r2SCAN meta-GGA gives Li4Ru (I4/m) a magnetic moment per atom of 0.0 μB/atom.
r2SCAN, an upper bound predicts that CsZnCl3 (Amm2) has a polar well depth of 51.6 meV per atom and a polarisation switching energy barrier E_b of 54.4 meV per atom.
r2SCAN+rVV10 gives ordered NaIn0.5Al0.5S2 (I-4) a heat of formation of -1.2 eV/atom.
r2SCAN meta-GGA predicts that wurtz-stannite Li2CdGeO4 has a CBM effective mass of 0.37 m_e.
r2SCAN+rVV10 predicts that ordered In0.5Ga0.5SiTe3 (R3) has a heat of formation of -0.2 eV/atom.
r2SCAN+rVV10 gives RbNbSeS2 (Cc) a magnetic moment per atom of 0.0 μB/atom.
HSE06 hybrid DFT predicts that W2MoSe6 (P-62m) has a theoretical energy band gap of 1.8 eV.
r2SCAN+D4 predicts that Zr4O2N3F3 (P1) has a mass per unit volume of 5.55 g/cm³ and an E_compound − E_competing phases of 19 meV per atom.